Simulation summary

Task: estimate the PBE+D3(BJ) result for SnSbF (P-6m2) (under an applied pressure of 2 GPa).
Answer: change in cell volume -2.755 %

Task: estimate the PBEsol result for TaVS5 (I4mm) (under an applied pressure of 4.5 GPa).
Answer: change in cell volume -8.460 %

Task: estimate the PBEsol result for TaMo2CrN4 (P3m1) (at 6 GPa) (remark: doubtful).
Answer: change in cell volume -1.569 %

Q: What does PBE give for ordered Ga0.5Al0.5Sb (P-4m2) (under an applied pressure of 2 GPa)?
A: The change in cell volume is -3.791 %.

Task: estimate the PBE result for LaBiGa2O6 (P4/mmm) (under an applied pressure of 10 GPa).
Answer: change in cell volume -4.975 %

Task: estimate the r²SCAN+D3(BJ) result for CuGaO2 (I4mm) (at 8 GPa).
Answer: change in cell volume -10.07 %

Q: What does PBEsol give for RuCoNi2Si8 (R3m) (under an applied pressure of 2 GPa)?
A: The change in cell volume is -1.120 %.

Task: estimate the r²SCAN result for CuPt-ordered Ga0.5Al0.5As (R3m) (under an applied pressure of 0.5 GPa).
Answer: change in cell volume -0.643 %

Task: estimate the r²SCAN result for beta-Si3N4 (under an applied pressure of 10 GPa).
Answer: change in cell volume -3.599 %

Task: estimate the PBE result for BaSc2TiO6 (R32) (under an applied pressure of 5 GPa).
Answer: change in cell volume -4.463 %

Task: estimate the r²SCAN result for Mo5B2Si (T2) (under an applied pressure of 2.5 GPa).
Answer: change in cell volume -0.870 %

Q: What does r²SCAN give for Ir3Co7 (P3m1) (under an applied pressure of 5 GPa)?
A: The change in cell volume is -1.864 %.